First-principles data

compound & space group & case & functional & remark & result \\
\hline
YIr6Ge3Si & P-6m2 & neutral Ir interstitial, 33-atom cell & r2SCAN-L & - & density of states within about 0.4 eV of the Fermi level 0.377 states/eV per atom \\
YMnFeSi2 & I-4m2 & (100) surface, 7.7 Å film & DFT-HSE06 & doubtful & work function 4.11 eV \\
Hf4InGaN2 & P-6m2 & (11-20) surface, 6.4 Å film & DFT-PBEsol & - & density of states within about 0.2 eV of the Fermi level 0.503 states/eV per atom \\
half-Heusler ZrNiGe & F-43m & (110) surface, 10.3 Å film & vdW-DF & doubtful: it includes the strain energy of another functional's geometry & surface energy 2.07 J/m2 \\
CaIrO4 & P21/c & Os substituting for Ir, 1 in 4 & HSEsol & doubtful: the cells may be in different spin or electronic states, so their differences needn't come from the stated change & net spin moment of the cell 5 μB; largest spin moment on one atom 1.160 μB \\
Ag5InF8 & C2/m & neutral Ag interstitial, 28-atom cell & DFT-r2SCAN & - & largest shift of a host atom 2.128 Å \\
AlNZr₃ & Cmcm, #63 & W(Zr) defect (15-fold site), 1 of 18 replaced & DFT-HSE06 & - & substitution energy 1.93 eV \\
CoFePt & Imm2, #44 & (100) surface plane, 3.9 Å thick & DFT-PBEsol & - & density of states within about 0.2 eV of the Fermi level 1.269 states/eV per atom; spin polarisation near the Fermi level -66.80 %; largest spin moment on one atom 2.987 μB \\
Sc2Ir3RuAs4 & C222 & - & DFT-PBEsol & doubtful: the cell and its end members may not have kept one structure & energy of mixing from ScRu2As2 and ScIr2As2 in the I4/mmm structure -8.730 meV/atom \\
marcasite-type NiSe₂ & - & - & TM & - & density of states within about 0.4 eV of the Fermi level 0.669 states/eV per atom \\
B₄Co₅La₂ & Fmmm, #69 & Pt(Co) defect (site 1 of 3), 1 of 15 replaced & r2SCAN+rVV10 & - & density of states within about 0.4 eV of the Fermi level 0.464 states/eV per atom \\
Ba₃O₃Sr & R3m, #160 & - & N12 & doubtful: the gap is so narrow that the bands may be inverted & hole mass (harmonic mean over directions) 0.795 m_e \\